a Si dangling bond with three Si back-bonds in the near-interface region of Si(001) covered by HfSiO₄ (0.6 Å into the Si from interface 1, the upper (001) face of Si against HfSiO4, total charge 0, reaction: Si-H → bare Si + H in a nearby bond) was studied in RPBE (remark: one path at one site in one model; the same calculation in HSE06 missed its lab check), where its forward barrier height equals 2.28 eV, its reverse barrier equals 0.82 eV and its energy of the final state relative to the initial state equals 1.45 eV.

Within B2GP-PLYP-D3(BJ)//ωB97X-D3(BJ), the gas-phase dissociative ionization e⁻ + RuCpEt(CO)2 → RuCpEt(CO) + CO⁺ + 2 e⁻ (remark: not checked against measurements) is found to have a thermodynamic threshold (T = 0 K) of 15.70 eV.

Within RPBE on rescaled rev-vdW-DF2 geometries, Ti in place of one N atom 4.8 Å below the N-terminated ε-TaN(10-11) surface (Ti displaced from the lattice site after relaxation) (remark: the same calculation in rev-vdW-DF2 missed its lab check on pure metals; metastable, as a structure with a displaced host atom lies over 1 eV lower) is found to have a substitution energy (Ti taken from solid Ti, N returned to gaseous NH3 minus 3/2 H2) of 7.82 eV.

Within r2SCAN, substitutional boron on the germanium site (B_{Ge}) in zinc-blende SiGe in F4̄3m (an ordered alloy, charge -1, Td symmetry, local vibrational mode: the 2nd highest of 2, 3-fold degenerate, in a phonon gap) (remark: its lab check passed, but had no case like this) is found to have a change in harmonic wavenumber when the defect's boron-11 atom is replaced by boron-10 of 1.7 cm⁻¹.

Within r²SCAN on r²SCAN+rVV10 geometries, the reaction Si-CH3 + H2 → Si-H + CH4 of one molecule with one Si-CH3 bond in hydrogenated amorphous silicon carbide (SiC:H) with 42% H (modelled as Si40C44H60) (mean over 3 typical bonds) (remark: the same calculation in r2SCAN+rVV10 missed its lab check on reaction energies; the glass is a bond-switching model) is found to have an E_products − E_reactants (free molecule and empty glass as reactants, byproduct removed to the gas phase) of -0.40 eV.

Within r2SCAN, Co impurity at the Σ7 (213̄0)[0001] symmetric tilt grain boundary in hexagonal close-packed Ru (one solute per 0.61 nm² of boundary area) (remark: only its sign was checked against measurements; the host has moments that may be an artifact) is found to have a change in Griffith work of interfacial separation per solute atom (Rice-Wang, negative if embrittling), solute kept at the site where cleavage finds it of -0.17 eV and a change in work of separation per unit area (solute left in its as-cleaved position) of -0.04 J m⁻².

the aqueous cleavage of the Si-N bond of SiH3-NHSiH3 (a cluster model of hydrogen-rich nitride or polysilazane) by F⁻ (microsolvated by 3 extra waters, 1 mol/L etchant, associative route) was studied in ωB97M-V/SMD//B3LYP-D4 (remark: this method missed its lab check), where its E_elec(RC) rel. to isolated reactants equals -27.6 kJ/mol, its E_el(TS1, Si-F formation) − E_el(separated reactants) equals -29.8 kJ/mol, its ΔE_elec of the first intermediate (adduct) vs. separated reactants equals -33.4 kJ/mol, its relative electronic energy of TS2 (H transfer, separated reactants as zero) equals 4.3 kJ/mol, its INT2 (adduct) electronic energy relative to infinitely separated reactants equals -6.1 kJ/mol and its electronic energy ΔE of the product complex referenced to the free reactants equals -56.3 kJ/mol.

Within r²SCAN+rVV10, HF on a-Si₃N₄ with 4.3 NH₂ and 4.3 NH per nm² (intact molecule, surface coverage 0.86 nm^-2) (remark: one small patch, and a learned potential made the glass; the surface is metastable, as it has a lower form) is found to have a net Bader charge of the adsorbate of -0.12 e and an adsorption-induced vacuum level shift of 0.30 eV.

Within r²SCAN+rVV10, H/RuAl(110) with 16.0 H atoms nm⁻² adsorbed on the originally clean surface (1.00 nm² slab cell) (remark: r2SCAN+rVV10's magnetism here may be an artefact) is found to have a mean net atomic charge (Bader) before modification, surface Al that gains 1 added H neighbours of 1.72 e, a post-modification mean Bader charge of surface Al bound to 1 added H of 2.17 e, an initial mean bond distance to back-bonded Ru neighbors, intact bonds, for surface Al that takes up 1 added H of 2.574 Å and an avg. Al-Ru back bond length, modified surface, intact bonds, surface Al with 1 added H of 2.565 Å.

Within r²SCAN+rVV10, the P21/c monoclinic phase of Hf₀.₅Zr₀.₅O₂ with Ca dopants at 3.12% of cation sites and charge-neutralizing O vacancies at 1.56% of sites (Zr₁₆Hf₁₅CaO₆₃ SQS supercell, one configuration, matched to the polar phase's (001) plane at -1% biaxial strain, own lowest-energy orientation) is found to have a density of 7.871 g/cm³ and an effective polar phonon frequency ω_eff of 356 cm⁻¹.

polar orthorhombic (Pca21) ZrO2 with Ge on 6.25% of the cation sites ((001) film at +2% biaxial strain, one quasi-random Zr30Ge2O64 cell, uniform polarization reversal with oxygen crossing the cation planes, through Pbcm) was studied in r²SCAN+rVV10 (remark: this method missed its lab check; real films switch at far lower fields), where its intrinsic coercive field for forward switching, from the steepest slope of the energy path equals 18.4 MV/cm and its intrinsic switching field from the maximum slope of the energy path, backward equals 19.0 MV/cm.

the surface reaction CH₃CO* → CH₂CO* + H* on the Si-terminated IrSi(011) surface (axes b < a < c) was studied in harmonic transition-state theory on optB88-vdW//rev-vdW-DF2 (remark: the same calculation in rev-vdW-DF2 missed its lab check on barriers), where its 200 °C forward rate constant, log10(k/s⁻¹) equals 1.0, its 300 °C forward rate constant, log10(k/s⁻¹) equals 3.0, its 400 °C forward rate constant, log10(k/s⁻¹) equals 4.4 and its log10 k_b (s⁻¹ per site, unit coverages) at 300 °C equals 6.6.

Within rev-vdW-DF2, atomic hydrogen on Pt(111) (2.1 H/nm², most stable site) is found to have a height h of H above the top atoms of the bare surface of 1.68 Å, a shortest H–Pt distance of 1.56 Å and a q_Bader(H) of 0.04 e.

The reaction O-H* + Ta(NMe2)5 → O-Ta(NMe2)4* + HNMe2 (first ligand exchange) on amorphous HfO2 with 6.7 OH per nm² (1.19 nm² cell) was studied in rev-vdW-DF2//r²SCAN+rVV10 (remark: not checked against measurements; a more strongly bound state lies off this path; one patch of a glass that a learned potential made), where its ΔE_ads before reaction (negative if bound) equals -1.08 eV.

Within r²SCAN with semicore states, an O atom (bonded to 1 In, 1 Ga and 1 Zn at 1.86 to 2.11 Å) in reduced-density amorphous InGaZnO₄ (ρ = 5.24 g cm⁻³) (melt-quench model no. 8, without defects) (remark: such values missed their lab check; a learned potential made the glass) is found to have a ¹⁷O QCC (C_Q) of 3.18 MHz.

Within HSE06, V_O near the Al₂O₃/4H-SiC(0001) interface (2.9 Å inside the a-Al₂O₃ layer, measured from interface 1 with the Si-face (0001) of 4H-SiC, site bonded to 3 Al atoms) (remark: one site in one model; a metastable level; this method missed its lab check) is found to have an E_t − E_v (+1/0), 4H-SiC of 0.90 eV, an E_CBM − ε(+1/0) in 4H-SiC of 2.23 eV, a +1/0 CTL referenced to the VBM of amorphous Al₂O₃ of 2.78 eV and a conduction band minimum of amorphous Al₂O₃ minus the (+1/0) charge transition level of 2.66 eV.

one Cu atom on free-standing monolayer 1H-MoS2 with O in place of both S atoms of one column was studied in HSE06+rVV10 on r²SCAN+rVV10 geometries (remark: the same calculation in r2SCAN+rVV10 missed its lab check; a site away from the opening is lower), where its E_bind at the most favourable binding site, free-atom reference, positive when bound equals 1.32 eV and its energy change from an adatom on the pristine sheet to the most stable site equals 0.05 eV.

An H that isn't a hydroxyl's at an O vacancy holding one H (charge 0; with one electron trapped on metals) in amorphous ternary oxide containing gallium and zinc in a mole ratio of 1 to 1 was studied in LAK on r²SCAN geometries (remark: not checked against measurements; a learned potential made the glass; such forms are almost never the stable ones; some sites may ionize in a larger cell), where its isotropic ¹H hyperfine coupling (mean over the 5 sites where it's bonded to 2 Zn) equals 28 MHz.

Within HSE06 ΔSCF on r²SCAN geometries, a pair made of substitutional phosphorus on the silicon site and substitutional boron on the silicon site (P_{Si}–B_{Si}) in sinoite (Si₂N₂O) (charge 0, atom: P with 1 O at 1.48 Å and 3 N at 1.68 Å, part of the defect) (remark: such values missed their lab check, which had only other elements) is found to have a ΔE_B(P 2p) relative to P_Si (q = +1) of -1.93 eV.

Within rev-vdW-DF2, the elementary step Mo(HBr)NBr* → MoNBr* + HBr* on the Mo/N termination of β-Mo₂N(001) (remark: this method puts whole depositions too far uphill) is found to have a reaction energy E_rxn, non-interacting separate adsorbates of -0.19 eV.

The reaction Ru(EtCp)2 → C14H17Ru* + H* (by C-H scission, on the surface's metal atoms; Ru(EtCp)2 = bis(ethylcyclopentadienyl)ruthenium) at a full inhibitor layer of trimethoxy(propyl)silane (bound by Si(nPr)(OMe)3 → SiC5H13O2* + CH3O*; 1.7 per nm²) on pristine (100) surface of TiN (10 Pa gas pressure, 1.78 nm² cell) was studied in transition-state theory on rev-vdW-DF2//r²SCAN+rVV10 (remark: not checked against measurements; from a constrained structure, not a true saddle; other bonds change too; with estimated vibrations), where its log10(k_rev/s⁻¹) at 250 °C equals 12.9 and its log10 of the fraction of impinging molecules that react at 250 °C equals -21.0.

wurtzite GaN with 8.33% Sr and 8.33% Zr on the cation sublattice (stress-free, single Ga₄₀Sr₄Zr₄N₄₈ special quasirandom structure, collective polarization reversal through the hexagonal-BN-like intermediate) was studied in r2SCAN (remark: the same calculation in r2SCAN+rVV10 missed its lab check; real films switch at far lower fields), where its intrinsic coercive field for forward switching, from the steepest slope of the energy path equals 33.3 MV/cm and its intrinsic switching field from the maximum slope of the energy path, backward equals 30.0 MV/cm.

(La, Ta) co-doped monoclinic ZrO₂ (P21/c) with 6.25% La and 6.25% Ta on the cation sites (Zr₂₈La₂Ta₂O₆₄ SQS supercell, one configuration, matched to the polar phase's (001) plane at +2% biaxial strain, own lowest-energy orientation) was studied in r²SCAN+rVV10, where its effective number of nearest neighbors of La equals 6.7, its mean bond length of lanthanum atoms equals 2.358 Å, its effective number of nearest neighbors of Zr equals 6.6, its mean bond length of zirconium atoms equals 2.141 Å, its effective number of nearest neighbors of Ta equals 6.2 and its mean bond length of tantalum atoms equals 2.034 Å.

Within LAK on r²SCAN geometries, a Ga atom (bonded to 5 O; 3.48 Å from the defect) at an O vacancy holding two H (charge 0; as two H on metals; the missing O was bonded to 1 In and 2 Ga; nearest metals Ga at 1.9 Å, Ga at 2.0 Å, In at 2.2 Å, In at 3.2 Å and Ga at 3.2 Å) in amorphous ternary oxide containing indium and gallium in a mole ratio of 1 to 1 (remark: such values missed their lab check; a learned potential made the glass) is found to have a C_Q(⁷¹Ga) of -25.2 MHz.